First-principles data

When Nb5Sr2O9 (P4/mmm, #123) is calculated with r2SCAN, the bulk modulus is 198 GPa.